Calculated properties

According to DFT-r2SCAN, Cs2WI6 (Fm-3m) has an atomic volume of 42.8 A^3/atom.